First-principles data

formula & case & functional & remark & result \\
\hline
Ni(CH$_{2}$CHCH$_{2}$)$_{2}$* → Ni(CH$_{2}$CHCH$_{2}$)* + CH$_{2}$CHCH$_{2}$* step on Si-terminated NiSi$_{2}$(111) already holding 5.2 CH$_{3}$* per nm² & A = 1.15 nm² & harmonic transition-state theory on rev-vdW-DF2 & this method missed its lab check on clean surfaces' barriers; the barrier may be too high, as the path starts above the reactants' lowest state; the saddle has no imaginary mode on a rigid slab; may be too fast, as any rise to the separated fragments isn't counted & base-10 logarithm of the forward reaction rate constant in s⁻¹ at 200 °C 8.8; base-10 logarithm of the forward reaction rate constant in s⁻¹ at 300 °C 9.6; base-10 logarithm of the forward reaction rate constant in s⁻¹ at 400 °C 10.1; base-10 logarithm of the reaction probability per incident gas molecule at 300 °C, if not blocked by the layer 0.0 \\
the reaction Hf(NH3)CpCl3* → Hf(HCl)(NH2)CpCl2* on Hf/N-terminated HfN(100) & - & harmonic transition-state theory on rev-vdW-DF2 & this method missed its lab check on barriers; an adsorbate's ring lies on the surface, and has nearly left its metal; the barrier may be far too high, as the path may not begin at the reactant's lowest pose; a reactant or product has no intact minimum; further bonds break past the saddle & base-10 logarithm of the forward reaction rate constant in s⁻¹ at 200 °C -10.3; base-10 logarithm of the forward reaction rate constant in s⁻¹ at 300 °C -6.4; base-10 logarithm of the forward reaction rate constant in s⁻¹ at 400 °C -3.8 \\
reaction Zr(CH3NCH2)(N(CH3)2)3* → Zr(N(CH3)2)3* + CH3NCH2* on Al-terminated D023-ZrAl3(110) & - & harmonic transition-state theory on rev-vdW-DF2 & this method missed its lab check on barriers & base-10 logarithm of the forward reaction rate constant in s⁻¹ at 200 °C 3.2; base-10 logarithm of the forward reaction rate constant in s⁻¹ at 300 °C 4.8; base-10 logarithm of the forward reaction rate constant in s⁻¹ at 400 °C 5.9; common logarithm of the rate constant of the back reaction in s⁻¹ per site, at 300 °C and unit coverages 5.2 \\
reaction Rh(acac)(cod)* → Rh(acac)* + cod* on Rh(111) precovered with 1.3 acac per nm² & 1.57 nm² cell, acac: acetylacetonate, cod: 1,5-cyclooctadiene & harmonic transition-state theory on rev-vdW-DF2 & this method missed its lab check on clean surfaces' barriers; may be too fast, as any rise to the separated fragments isn't counted & base-10 logarithm of the forward reaction rate constant in s⁻¹ at 200 °C -9.7; base-10 logarithm of the forward reaction rate constant in s⁻¹ at 300 °C -5.4; base-10 logarithm of the forward reaction rate constant in s⁻¹ at 400 °C -2.4; base-10 logarithm of the reaction probability per incident gas molecule at 300 °C, if not blocked by the layer -5.1 \\
elementary step SiH$_{2}$I$_{2}$* → SiH$_{2}$I* + I* on the Si-precovered (7.6 per nm²) Si-terminated IrSi(011) surface, axes b < a < c & A = 1.57 nm² & harmonic transition-state theory on rev-vdW-DF2 & this method missed its lab check on clean surfaces' barriers; DFT didn't follow the whole path & base-10 logarithm of the forward reaction rate constant in s⁻¹ at 200 °C 11.4; base-10 logarithm of the forward reaction rate constant in s⁻¹ at 300 °C 11.6; base-10 logarithm of the forward reaction rate constant in s⁻¹ at 400 °C 11.7; log10 of the reactive sticking coefficient at 300 °C -0.5 \\
the reaction Co(EtCp)2* → Co(cyclo[C(CHCH3)CHCHCHCH])(EtCp)* + H* on Si-terminated CoSi2(111) precovered with 6.1 Co per nm² & 1.49 nm² cell & harmonic transition-state theory on RPBE//rev-vdW-DF2 & may be too fast, as any rise to the separated fragments isn't counted & base-10 logarithm of the forward reaction rate constant in s⁻¹ at 200 °C 8.3; base-10 logarithm of the forward reaction rate constant in s⁻¹ at 300 °C 9.1; base-10 logarithm of the forward reaction rate constant in s⁻¹ at 400 °C 9.7; log10 of the reactive sticking coefficient at 300 °C -9.5 \\
elementary step CHCCCHCCHO* + O* → CHCCCHCCO* + OH* on Ir(100) & - & harmonic transition-state theory on optB88-vdW//rev-vdW-DF2 & the same calculation in rev-vdW-DF2 missed its lab check on barriers; close to its periodic image, so may depend on the cell's size & log₁₀(k$_{1}$/s⁻¹), forward step, per site with θ = 1 for each adsorbed reactant, T = 200 °C -1.6; log₁₀(k$_{1}$/s⁻¹), forward step, per site with θ = 1 for each adsorbed reactant, T = 300 °C 1.2; log₁₀(k$_{1}$/s⁻¹), forward step, per site with θ = 1 for each adsorbed reactant, T = 400 °C 3.1; common logarithm of the rate constant of the back reaction in s⁻¹ per site, at 300 °C and unit coverages -0.6 \\
RuCl4* → RuCl3* + Cl* on Ru(0001) already carrying 9.8 × 10¹⁴ O adatoms/cm² & cell cross-section 1.02 nm^2 & harmonic transition-state theory on r2SCAN+rVV10//rev-vdW-DF2 & the same calculation in rev-vdW-DF2 missed its lab check on clean surfaces' barriers; may be too fast, as any rise to the separated fragments isn't counted; may be bound too weakly, as this method favours another spin & base-10 logarithm of the forward reaction rate constant in s⁻¹ at 200 °C 9.5; base-10 logarithm of the forward reaction rate constant in s⁻¹ at 300 °C 10.2; base-10 logarithm of the forward reaction rate constant in s⁻¹ at 400 °C 10.6; base-10 logarithm of the reaction probability per incident gas molecule at 300 °C, if not blocked by the layer 0.0 \\
reaction NiCl$_{2}$* → NiCl* + Cl* on Ni/Si-terminated NiSi(111) precovered with 6.9 Cl per nm² & A = 1.16 nm² & harmonic transition-state theory on optB88-vdW//rev-vdW-DF2 & the same calculation in rev-vdW-DF2 missed its lab check on clean surfaces' barriers; the layer rearranges into a higher form than its reference, and a lower one may exist; the saddle has no imaginary mode on a rigid slab & base-10 logarithm of the forward reaction rate constant in s⁻¹ at 200 °C 6.9; base-10 logarithm of the forward reaction rate constant in s⁻¹ at 300 °C 7.9; base-10 logarithm of the forward reaction rate constant in s⁻¹ at 400 °C 8.6; common logarithm of the rate constant of the back reaction in s⁻¹ per site, at 300 °C and unit coverages 2.6 \\
the reaction Ta(N(CH3)2)5(NH2)* → Ta(HN(CH3)2)(N(CH3)2)4(NH)* on N-terminated ε-TaN(10-11) & - & harmonic transition-state theory on rev-vdW-DF2 & this method missed its lab check on barriers; only an estimate, as no saddle converged; further bonds break past the saddle & base-10 logarithm of the forward reaction rate constant in s⁻¹ at 200 °C -1.8; base-10 logarithm of the forward reaction rate constant in s⁻¹ at 300 °C 0.6; base-10 logarithm of the forward reaction rate constant in s⁻¹ at 400 °C 2.3; 300 °C reverse rate constant, log10(k/s⁻¹) -0.8 \\
NH$_{2}$* decomposition into NH* and H* on molybdenum (321) precovered with 14.4 NH nm⁻² & A = 1.11 nm² & harmonic transition-state theory on RPBE//rev-vdW-DF2 & the barrier may be too high, as the path starts above the reactants' lowest state; the layer rearranges into a higher form than its reference, and a lower one may exist; the search may have missed a lower arrangement of the layer & base-10 logarithm of the forward reaction rate constant in s⁻¹ at 200 °C -4.1; base-10 logarithm of the forward reaction rate constant in s⁻¹ at 300 °C -1.1; base-10 logarithm of the forward reaction rate constant in s⁻¹ at 400 °C 1.0; common logarithm of the rate constant of the back reaction in s⁻¹ per site, at 300 °C and unit coverages -1.2 \\
reaction Ni(CH2CHCH2)(Cp)* → Ni(CH2CHCH)(Cp)* + H* on Al/Ni-terminated NiAl(110) precovered with 5.3 CH3 per nm² & A = 0.94 nm² & harmonic transition-state theory on RPBE//rev-vdW-DF2 & may be too fast, as any rise to the separated fragments isn't counted; the reactant is unbound in this method, so this means little & base-10 logarithm of the forward reaction rate constant in s⁻¹ at 200 °C -3.7; base-10 logarithm of the forward reaction rate constant in s⁻¹ at 300 °C -0.8; base-10 logarithm of the forward reaction rate constant in s⁻¹ at 400 °C 1.1 \\
reaction Al(N(CH3)2)2(dmap)* → Al(N(CH3)2)(dmap)* + N(CH3)2* on Al/Cu-terminated η2-CuAl(001) (axes b < c < a) & dmap: 1-dimethylamino-2-propoxide & harmonic transition-state theory on optB88-vdW//rev-vdW-DF2 & the same calculation in rev-vdW-DF2 missed its lab check on barriers & base-10 logarithm of the forward reaction rate constant in s⁻¹ at 200 °C 1.9; base-10 logarithm of the forward reaction rate constant in s⁻¹ at 300 °C 4.1; base-10 logarithm of the forward reaction rate constant in s⁻¹ at 400 °C 5.7; common logarithm of the rate constant of the back reaction in s⁻¹ per site, at 300 °C and unit coverages 3.3; log10 of the reactive sticking coefficient at 300 °C 0.0 \\
elementary step W(CH$_{3}$)$_{6}$* + O* → W(CH$_{2}$)(CH$_{3}$)$_{5}$* + OH* on W(110) & - & harmonic transition-state theory on optB88-vdW//rev-vdW-DF2 & the same calculation in rev-vdW-DF2 missed its lab check on barriers & log₁₀(k$_{1}$/s⁻¹), forward step, per site with θ = 1 for each adsorbed reactant, T = 200 °C 0.4; log₁₀(k$_{1}$/s⁻¹), forward step, per site with θ = 1 for each adsorbed reactant, T = 300 °C 2.4; log₁₀(k$_{1}$/s⁻¹), forward step, per site with θ = 1 for each adsorbed reactant, T = 400 °C 3.8; common logarithm of the rate constant of the back reaction in s⁻¹ per site, at 300 °C and unit coverages -8.4 \\
elementary step CH$_{3}$CH$_{2}$I* + * → CH$_{3}$CHI* + H* on Pt(111) & - & harmonic transition-state theory on rev-vdW-DF2 & this method missed its lab check on barriers & base-10 logarithm of the forward reaction rate constant in s⁻¹ at 200 °C 3.1; base-10 logarithm of the forward reaction rate constant in s⁻¹ at 300 °C 4.8; base-10 logarithm of the forward reaction rate constant in s⁻¹ at 400 °C 6.0; common logarithm of the rate constant of the back reaction in s⁻¹ per site, at 300 °C and unit coverages 1.9; log10 of the reactive sticking coefficient at 300 °C -1.2 \\
the reaction SiCH3* → CH3* + Si* on Si/Ti-terminated C54-TiSi2(131) (axes a < b < c) & - & harmonic transition-state theory on RPBE//rev-vdW-DF2 & - & base-10 logarithm of the forward reaction rate constant in s⁻¹ at 200 °C 5.8; base-10 logarithm of the forward reaction rate constant in s⁻¹ at 300 °C 7.1; base-10 logarithm of the forward reaction rate constant in s⁻¹ at 400 °C 7.9; common logarithm of the rate constant of the back reaction in s⁻¹ per site, at 300 °C and unit coverages 9.9 \\